PET-MAD, by classical dynamics predicts that CMoTa [C2/m] (temperature: 1600) has an average coefficient of linear thermal expansion between 300 K and 1600 K from MD simulations using a universal machine-learning potential of 6.0 ×10⁻⁶ K⁻¹.
PET-OMat, by classical dynamics gives UZr3N4 [P2/c] (temperature: 1600) an average coefficient of linear thermal expansion between 300 K and 1600 K from MD simulations using a universal machine-learning potential of 9.5 ×10⁻⁶ K⁻¹.
PET-MAD, by classical dynamics gives Hf5MgN6 [C2/m] (temperature: 1600) an average coefficient of linear thermal expansion between 300 K and 1600 K from MD simulations using a universal machine-learning potential of 8.8 ×10⁻⁶ K⁻¹.
PET-MAD, by classical dynamics predicts that Al4C4Zr [P-3m1] (temperature: 1600) has an average coefficient of linear thermal expansion between 300 K and 1600 K from MD simulations using a universal machine-learning potential of 9.6 ×10⁻⁶ K⁻¹.
PET-MAD, by classical dynamics gives FeB-type SiTi (temperature: 1600) an average coefficient of linear thermal expansion between 300 K and 1600 K from MD simulations using a universal machine-learning potential of 10.7 ×10⁻⁶ K⁻¹.
PET-MAD, by classical dynamics predicts that GeIrNb [Pnma] (temperature: 1600) has an average coefficient of linear thermal expansion between 300 K and 1600 K from MD simulations using a universal machine-learning potential of 11.1 ×10⁻⁶ K⁻¹.
PET-MAD, by classical dynamics predicts that N6Sc8Zr [R-3] (temperature: 1600) has an average coefficient of linear thermal expansion between 300 K and 1600 K from MD simulations using a universal machine-learning potential of 10.6 ×10⁻⁶ K⁻¹.
PET-MAD, by classical dynamics predicts that BLa2Pt4 [P2_1/m] (temperature: 1600) has an average coefficient of linear thermal expansion between 300 K and 1600 K from MD simulations using a universal machine-learning potential of 10.7 ×10⁻⁶ K⁻¹.